Simulation summary

Q: What does r²SCAN+SOC + Boltzmann transport with a constant relaxation time give for Pt2Al (space group Pnma) (r2SCAN-relaxed structure, b < a < c) (remark: the same calculation in r2SCAN missed its lab check on Hall coefficients for a constant mean free path; a component's sign depends on the scattering that is assumed)?
A: The ordinary R_H at 295 K (H ∥ a, low-field limit, negative if electron-like) is 2.98 ×10⁻¹⁰ m³/C, the initial slope dρ_H/dB of the ordinary Hall resistivity for B ∥ b at 295 K (negative if electron-like) is 3.67 ×10⁻¹⁰ m³/C, the low-field ordinary R_H (295 K, H ∥ c) is 4.11 ×10⁻¹⁰ m³/C and the directional mean of the ordinary Hall coefficient for ω_cτ ≪ 1 at 295 K (R_H < 0 for electrons) is 3.59 ×10⁻¹⁰ m³/C.

Task: estimate the DFT-r2SCAN result for indium(III) phosphide (space group F-43m) (uniaxial tension along [100] superimposed on a constant hydrostatic pressure of 4 GPa, other stress components relaxed, stress and strain relative to the hydrostatic state) (remark: past the first instability in r2SCAN).
Answer: enthalpy per atom at 27.5% tensile strain relative to zero strain 404.4 meV/atom, enthalpy per atom at 30% tensile strain relative to zero strain 475.8 meV/atom, enthalpy per atom at 32.5% tensile strain relative to zero strain 548.4 meV/atom, enthalpy per atom at 35% tensile strain relative to zero strain 620.2 meV/atom and enthalpy per atom at 37.5% tensile strain relative to zero strain 687.1 meV/atom